crystal, symmetry, case, theory, remark, theoretical largest spacing between adjacent energy levels near the Fermi level [eV], theoretical energy gap between occupied and unoccupied states [eV]
marcasite iron(II) disulfide, No. 58, "Bi replacing S (Bi_S), under +2% of biaxial strain in the (001) plane, 1 in 16", PBE, "doubtful: the moment doesn't fit the electron count, so bands are partly filled on this k-mesh", 0.219, 0.000